[r2SCAN] Rb2TiO3 (Cmce), (010) surface plane: surface energy γ = 0.2 J/m2
[r2SCAN] Pb2GaNbO6 (R3), (11-20) surface: surface energy γ = 0.8 J/m2
[r2SCAN] Er4WN4 (P4/nmm), (112) surface: surface energy γ = 1.6 J/m2
[r2SCAN] La5Ge3 (C2/m), (021) surface plane: surface energy γ = 0.8 J/m2
[r2SCAN] Cu4Te (P-3), (0001) surface plane: surface energy γ = 0.1 J/m2
[r2SCAN] OsPd11Au4Sn16 (P-3m1), (10-11) surface plane: surface energy γ = 1.0 J/m2
[r2SCAN+U+rVV10] CuNb3O8 (P21/m), (001) surface plane: surface energy γ = 0.1 J/m2
[r2SCAN] Ba9Sn4O17 (I-4), (110) surface plane, differently terminated: surface energy γ = 0.8 J/m2
[r2SCAN] NaSr4GaAs2Te3 (P21/c), (203) surface plane: surface energy γ = 0.3 J/m2
[r2SCAN] ordered Sn0.25Ge0.5Si0.25 (I-42d), (114) surface plane (remark: may be polar): surface energy γ = 1.1 J/m2
[r2SCAN+rVV10] YHfZrO5Cl (P21/c), (100) surface: surface energy γ = 0.2 J/m2
[r2SCAN+rVV10] Ba3Sc4O9 (R-3), (01-12) surface plane: surface energy γ = 1.1 J/m2